formula  system  method  net unpaired spin on all hydrogen atoms combined [electrons]  net unpaired spin on all nitrogen atoms combined [electrons]  net unpaired spin on all silicon atoms combined [electrons]  net unpaired spin on all titanium atoms combined [electrons]
β-Si3N4  H interstitial neighboring Ti replacing Si, q = 0, S = 1/2, approximate Cs symmetry  r²SCAN on HSE06 geometries  0.01  0.08  0.07  0.83